{"formula": "AlH(N(CH3)3) adsorbed on Al/Cu-terminated θ-CuAl2(101)", "xc": "r2SCAN+rVV10//rev-vdW-DF2", "remark": "the same calculation in rev-vdW-DF2 missed its lab check", "formation energy (against Al(s), CH4(g), NH3(g) and H2(g)) [eV]": 1.54}
{"formula": "SiHF adsorbed on the Si-terminated HfSi(210) surface (b < c < a)", "xc": "r2SCAN+rVV10//rev-vdW-DF2", "remark": "the same calculation in rev-vdW-DF2 missed its lab check", "formation energy (against HF(g), SiH4(g) and H2(g)) [eV]": -1.81}
{"formula": "one added water molecule, intact or split into two hydroxyls, in amorphous Ga-Zn oxide (Ga:Zn = 1:2)", "case": "at a site beside a void where it rests at charge 0 as two hydroxyls, with O bonded to Zn at 1.98 Å, Zn at 2.00 Å, Zn at 2.11 Å, and O bonded to Zn at 1.89 Å, Zn at 1.94 Å, Zn at 2.22 Å, Fermi level at the conduction band minimum, against water vapour", "xc": "HSE06 (relaxed in HSE06)", "remark": "a learned potential made the glass; not checked against measurements, and a related check on crystals missed; without dispersion; one site in one model", "formation energy (charge 0) [eV]": -1.30}
{"formula": "H interstitial defect in the vicinity of the monoclinic ZrO2(001)/a-SiO2 interface", "case": "interface 1, 0.7 Å deep in a-SiO2, charge +1 with 1 O neighbours, charge -1 with 1 Si neighbours, Fermi energy at the m-ZrO2 valence-band top, H2-molecule reservoir", "xc": "HISS", "remark": "one site in one model; its depth differs with its charge; not checked against measurements", "formation energy (charge +1) [eV]": -4.73}
{"formula": "SiH3SiHSiH3 adsorbed on the silicon-terminated (112) face of tetragonal MoSi2 already covered with 14.5 fluorine atoms per square nanometer", "case": "simulation cell of 1.24 nm² in the surface plane", "xc": "rev-vdW-DF2", "remark": "this method missed its lab check on clean surfaces; the surface itself rearranges; the layer rearranges into a higher form than its reference, and a lower one may exist; the layer has a lower arrangement that the search missed; may include a further rebuilding of the surface", "formation energy (against SiH4(g) and H2(g)) [eV]": 0.26, "change in adsorption energy from the clean surface (positive if weaker) [eV]": 1.34}
{"formula": "interstitial fluorine near the interface between amorphous HfO2 and the underlying amorphous In3GaZn2O8", "case": "0.6 Å into the amorphous HfO2 from interface 2, bonded to 1 Hf at charge +1, bonded to 2 Hf at charge -1, Fermi level at the VBM of amorphous In3GaZn2O8, against F2 molecules", "xc": "DFT-HSE06", "remark": "one site in one model; not converged with the cell's size; not checked against measurements", "formation energy (charge +1) [eV]": -2.45}
{"formula": "interstitial H near the orthorhombic HfO2(100)/amorphous Al2O3 interface", "case": "3.6 Å into the amorphous Al2O3 from interface 1, bonded to 1 O at charge +1, bonded to 2 Al at charge -1, Fermi level at the VBM of orthorhombic HfO2, against H2 molecules", "xc": "DFT-HSE06", "remark": "one site in one model; not checked against measurements", "formation energy (charge 0) [eV]": 2.55, "formation energy (charge -1) [eV]": 4.93}
{"formula": "cyclo[C(CH3)CH2CH2CH2CH2] on Sc/Si-terminated (010)-oriented ScSi (axes chosen so that c < a < b)", "xc": "r2SCAN+rVV10//rev-vdW-DF2", "remark": "the same calculation in rev-vdW-DF2 missed its lab check", "formation energy (against CH4(g) and H2(g)) [eV]": 4.33}